2H-molybdenum diselenide, Mo-site Cr; DD-RSH-CAM; distance between Cr and its nearest neighbor Se in the 0 charge state 2.49 Å; Cr dopant offset from the lattice site at q = 0 0.01 Å; distance between Cr and its nearest neighbor Se in the -1 charge state 2.49 Å; Cr dopant offset from the lattice site at q = -1 0.09 Å